{"formula": "molybdenum-doped monoclinic ZrO2, S.G. P21/c, cation-site fractions 6.25% Mo and 3.12% compensating vacancies", "case": "0 GPa, Zr29Mo2O64 quasirandom supercell, single configuration", "xc": "r²SCAN+rVV10", "effective coordination number of Mo": 4.9, "mean bond length around Mo [angstrom]": 1.895, "effective coordination number of Zr": 6.7, "mean bond length around Zr [angstrom]": 2.139, "effective coordination number of O": 3.3, "mean bond length around O [angstrom]": 2.118}
{"formula": "molybdenum-doped monoclinic Hf0.5Zr0.5O2, S.G. P21/c, cation-site fractions 12.5% Mo and 6.25% compensating vacancies", "case": "0 GPa, Zr14Hf12Mo4O64 quasirandom supercell, single configuration", "xc": "r²SCAN+rVV10", "effective coordination number of Mo": 4.5, "mean bond length around Mo [angstrom]": 1.852, "effective coordination number of Hf": 6.6, "mean bond length around Hf [angstrom]": 2.122, "effective coordination number of Zr": 6.6, "mean bond length around Zr [angstrom]": 2.129}
{"formula": "Pbcn-phase HfO2:Mo (Mo on 12.5% of cation sites) with compensating cation vacancies on 6.25% of cation sites", "case": "0 GPa, Hf26Mo4O64 quasirandom supercell, single configuration", "xc": "r²SCAN+rVV10", "effective coordination number of Mo": 4.6, "mean bond length around Mo [angstrom]": 1.853, "effective coordination number of Hf": 5.7, "mean bond length around Hf [angstrom]": 2.071, "effective coordination number of O": 2.6, "mean bond length around O [angstrom]": 2.028}